Computed values

1. hafnium zirconate [Pc, No. 7], Al-W pair (Al_Zr–W_Hf), alloy with ordered site occupancy: HSE06 hybrid DFT (remark: some electrons of Al_Zr–W_Hf(-4) may be the host's own; some electrons of W_Hf(-6) may be the host's own; W_Hf(-6) may not be converged; the host may rearrange around W_Hf(-6)) association energy for EF at the CBM (positive means attraction) -0.47 eV
2. alpha-aluminum(III) oxide [R-3c, No. 167], Mg-Zn pair (Mg_Al–Zn_Al): PBE0 association energy for (Mg_Al–Zn_Al)⁺ from Mg_Al⁰ + Zn_Al⁺ (positive means attraction) 0.28 eV, association energy for (Mg_Al–Zn_Al)⁰ from Mg_Al⁰ + Zn_Al⁰ (positive means attraction) 0.41 eV, association energy for (Mg_Al–Zn_Al)⁻ from Mg_Al⁻ + Zn_Al⁰ (positive means attraction) 0.18 eV, association energy for (Mg_Al–Zn_Al)²⁻ from Mg_Al⁻ + Zn_Al⁻ (positive means attraction) -0.46 eV
3. alpha-quartz germanium(IV) oxide, Hf-Hf pair (Hf_Ge–Hf_Ge): HSE06 hybrid DFT association energy for Fermi level at the host's own trapped hole's level (positive means attraction) 0.32 eV, association energy for EF at midgap (positive means attraction) -0.15 eV, association energy for EF at the CBM (positive means attraction) -0.15 eV, association energy for neutral defects (positive means attraction) -0.15 eV
4. zinc-blende gallium monoarsenide [F-43m, No. 216], Te-Te pair (Te_As–Te_As): HSE06 hybrid DFT association energy for (Te_As–Te_As)²⁺ from Te_As⁺ + Te_As⁺ (positive means attraction) -0.29 eV